Calculated properties

Sr2GeAsP (P21/m) | r2SCAN+rVV10 | principal EFG component Vzz at the Ge site: -8.11 ×10²¹ V/m² | ηQ(Ge): 0.98 | Ge quadrupolar coupling magnitude: 38.5 MHz | position of the highest-frequency peak in the germanium NQR spectrum: 5.88 MHz | principal EFG component Vzz at the As site: 21.4 ×10²¹ V/m² | ηQ(As): 0.45
Tl3Mg2NiF9 (P-3m1) | r2SCAN+U | net magnetization: 0.0 μB/atom
tetragonal Ir4 Ru1 W5 (P4/mmm) | r2SCAN | volume-normalized absorption cross section of a small nanosphere in water (400–700 nm): 8.8 μm²/μm³ | volume-normalized absorption cross section of a small nanosphere in water (700–1350 nm): 4.5 μm²/μm³
Sc2Co3Cu4 (Fmmm) | r2SCAN | volume: 13 Å3/atom
orthorhombic Cl6 Cs2 Ga1 Ti1 (Immm) | r2SCAN+U+rVV10 | separation of the two highest valence bands in the VBM spin channel: 0.20 eV
monoclinic Bi1 Eu1 I1 O2 (P2₁/m) | r2SCAN | CBM effective mass: 0.94 mₑ
CrV(PO4)2F2 (P-1) | r2SCAN+U | mean Cr spin magnetic moment including the spin polarization it induces: 3 Bohr magnetons
tetragonal Cu2 La4 N1 (I4/mmm) | r2SCAN | minimum La–N interatomic distance: 2.55 Å | minimum La–Cu interatomic distance: 2.81 Å